Computed values

* PtAl3 [Cmcm, #63], neutral Pt vacancy defect, Al-rich environment, 32 atoms per supercell: LAK (remark: doubtful: it includes the strain energy of another functional's geometry) E_f 1.38 eV
* TiTaAl4 [I-4m2, #119], neutral N interstitial defect, 24-atom supercell, referenced to the pure elements: r2SCAN+D3(BJ) E_f -0.86 eV
* MnS2 [Pm, #6], neutral S vacancy defect (site 2 of 4), Mn-rich environment, 24 atoms per supercell: HSE06 (remark: doubtful: it includes the strain energy of another functional's geometry) E_f -0.25 eV
* Sn3PtS8 [R-3m], neutral S-on-Sn antisite, 24-atom cell, from the pure elements: LDA (remark: doubtful: it includes the strain energy of another functional's geometry) E_f 2.27 eV
* TiNbSi4 [C2/m, #12], neutral Si vacancy defect (next to 1 Nb, 4 Si and 3 Ti), 36-atom supercell, referenced to the pure elements: HSE06 (remark: doubtful: it includes the strain energy of another functional's geometry) E_f 0.52 eV
* Zr4Nb2C3N3 [C2/m, #12], neutral Nb vacancy defect, 36-atom supercell, referenced to the pure elements: HSE06 (remark: doubtful: it includes the strain energy of another functional's geometry) E_f 4.22 eV
* Al4NP2As [Pmm2, #25], neutral N vacancy defect, 32-atom supercell, referenced to the pure elements: SCAN (remark: doubtful: it includes the strain energy of another functional's geometry) E_f 3.60 eV
* Pd14InSb [P4/mmm, #123], neutral Pd vacancy defect (site 2 of 5), 32-atom supercell, referenced to the pure elements: HSE06 (remark: doubtful: it includes the strain energy of another functional's geometry) E_f 1.36 eV